{"compound": "TiMnRuAl", "space_group": "F-43m", "method": "PBEsol", "softest optical mode frequency at q = 0 (negative if unstable) [cm^-1]": 217.1}
{"compound": "Ca1 Ga3 Mg1", "space_group": "I-4m2, #119", "method": "MACE-MPA-0 (machine-learned potential)", "softest optical mode frequency at q = 0 (negative if unstable) [cm^-1]": 70.07}
{"compound": "Cr2InCl6", "space_group": "P-31m", "method": "PET-OMat-S (machine-learned potential)", "softest optical mode frequency at q = 0 (negative if unstable) [cm^-1]": 44.76}
{"compound": "S7 Se1 Sn3 Zr1", "space_group": "Pm, #6", "method": "rVV10", "softest optical mode frequency at q = 0 (negative if unstable) [cm^-1]": 42.67}
{"compound": "Co1 Mo1 Ta1 Ti1", "space_group": "F-43m, #216", "method": "SevenNet-0 (machine-learned potential)", "softest optical mode frequency at q = 0 (negative if unstable) [cm^-1]": 75.92}
{"compound": "Ga3 V1", "space_group": "I4/mmm, #139", "method": "PBEsol", "softest optical mode frequency at q = 0 (negative if unstable) [cm^-1]": 127.4}
{"compound": "Mn5 Ta4 Ti1", "space_group": "P4/mmm, #123", "method": "PET-OMat-S (machine-learned potential)", "softest optical mode frequency at q = 0 (negative if unstable) [cm^-1]": 48.63}
{"compound": "Ge1 Ni3 Te2", "space_group": "P63/mmc, #194", "method": "LDA", "softest optical mode frequency at q = 0 (negative if unstable) [cm^-1]": 24.12}
{"compound": "Al5 Ni1", "space_group": "P-3m1, #164", "method": "MACE-MPA-0 (machine-learned potential)", "softest optical mode frequency at q = 0 (negative if unstable) [cm^-1]": 70.21}
{"compound": "Ti2Co2In", "space_group": "P4/mbm", "method": "SevenNet-0 (machine-learned potential)", "softest optical mode frequency at q = 0 (negative if unstable) [cm^-1]": 74.52}
{"compound": "H2 Hf1 Te1", "space_group": "R3m, #160", "method": "SevenNet-l3i5 (machine-learned potential)", "softest optical mode frequency at q = 0 (negative if unstable) [cm^-1]": 101.8}
{"compound": "Ni4 Pd1", "space_group": "I4/m, #87", "method": "EAM (force field)", "softest optical mode frequency at q = 0 (negative if unstable) [cm^-1]": 156.7}